Simulation summary

Crystal	Symmetry	Case	Functional	Remark	Highest optical phonon frequency at Γ [1/cm]
In4GaP2Sb3	R3m	+2.4% biaxial strain in the (0001) plane, other dimensions held	DFT (PBEsol)	without LO-TO splitting	293
Zn2SnSiN4	I-4, No. 82	biaxially strained by +2% in the (001) plane	r²SCAN+D3(BJ)	without LO-TO splitting	793
RbHgScF6	P312, No. 149	-	r2SCAN meta-GGA	without LO-TO splitting	479
ScPdCoGa	F-43m, No. 216	-	SevenNet-0 (machine-learned potential)	not the ground state; without LO-TO splitting	187